formula, space group, system, theory, IP [eV]
(010)-oriented LuHOSe surface, P21/m, slab thickness = 5.8 Å, HSE06 hybrid DFT, 5.4